First-principles data

Crystal & Space group & Case & Theory & Result & lab value \\
\hline
rhombohedral lithium metaniobate & R3c, #161 & +0.5% biaxial strain in the (0001) plane & r²SCAN & strain normal to the (0001) plane -0.282 % & - \\
TiZrGe2As2 & P4mm & - & r²SCAN & volume 17.8 Å³/atom & - \\
La₂AuAl₇ & P4̄m2, #115 & - & HSE & density of states within about 0.2 eV of the Fermi level 0.219 states/eV per atom & - \\
AlB2-type vanadium diboride & - & - & GGA-PBEsol & density of states within about 0.4 eV of the Fermi level 0.389 states/eV per atom; Drude plasma energy (mean over directions) 6.163 eV; Drude plasma energy (in the basal plane) 5.875 eV; Drude plasma energy (along c) 6.702 eV; resistivity times mean free path, ρλ (mean over directions) 7.115 10⁻¹⁶ Ω m²; resistivity times mean free path, ρλ (in the basal plane) 7.605 10⁻¹⁶ Ω m² & - \\
strontium monoxide (SrO) & P6₃/mmc, #194 & - & r²SCAN & density 5.056 g/cm³; mean distance to the nearest neighbour 2.575 Å; lattice constant a 3.555 Å; lattice constant c 6.219 Å; mean distance from Sr to its 6 nearest neighbours 2.575 Å & SrO (Fm-3m): density = 4.9 g/cm³ \\
K₄SnGeSe₂Te₂ & Pm, #6 & - & BLYP & hole mass (harmonic mean over directions) 0.463 m_e & - \\
Zr₄PdLi & P4/mmm, #123 & - & GGA-PBEsol & lowest optical phonon at the zone centre (negative if imaginary) 75.45 cm⁻¹ & - \\
K2CaMgP2 & P-4m2 & - & GW (G0W0@HSE06) & computed band gap 2.56 eV & - \\